DFT results

crystal & symmetry & case & functional & remark & result & lab value \\
\hline
Mg4AsBr5 & No. 189 & - & r²SCAN & - & volume 29 Å³ per atom & - \\
NiFe & - & thin film exposing the (001) face, slab thickness ca. 9 Å, Miller indices {110} in the underlying cubic lattice, Mn substitution at the outermost Fe positions & PBE & - & work function 4.1 eV & - \\
beta-BaFe2S4 & - & - & WC & - & largest spin moment on one atom 2.682 μB & - \\
SnSiGe2 & R3m & Al substituting for Si, 1 in 7 & LDA & - & density of states within about 0.4 eV of the Fermi level 0.120 states/eV per atom & - \\
Hf4ZrTi2IrSi8 & Pm & - & r²SCAN & - & density of states within about 0.4 eV of the Fermi level 0.401 states/eV per atom; energy of mixing from Hf4Ti3IrSi8 and Hf4Zr3IrSi8 in the Pm structure -0.611 meV/atom & - \\
BaPtZnGa & R3m & - & PBEsol & - & lattice constant a 4.393 Å; lattice constant c 17.06 Å; density 8.166 g/cm³; mean distance to the nearest neighbour 2.734 Å; shortest distance between two atoms 2.537 Å & - \\
ZnSe & - & (110) facet, 6.1 Å thick film & HSE06@PBE & - & ionization potential 6.4 eV & ionisation energy 6.82 eV ((110) face, photothreshold) \\
HfPtBi & I4mm & (110) surface, 12.1 Å film & r²SCAN & doubtful: it includes the strain energy of another functional's geometry & surface energy 1.0 J/m² & - \\